Calculated properties

Calculations on a free-standing (101) film of 8 cation layers cut from non-polar orthorhombic (Pbcn) Hf0.5Zr0.5O2 (indexed on a 4.9 × 5.7 × 5.2 Å cell, Hf and Zr in alternate planes, with 2 H2O taken up on each face per 41 Å² cell) with r2SCAN+rVV10 (remark: not checked against measurements; it may have no barrier to the lower form; sensitive to the arrangement of H; only metastable; the k-mesh can miss a band edge) yield an ionization energy (IE) on the side with the higher vacuum energy of 6.99 eV, an IP (surface with the lower vacuum level) of 6.87 eV, an electron affinity χ on the side with the higher vacuum level of 1.93 eV, a depth of the conduction band minimum below the lower of the two surface vacuum levels of 1.80 eV and a calculated bandgap energy (counting any surface states) of 5.1 eV.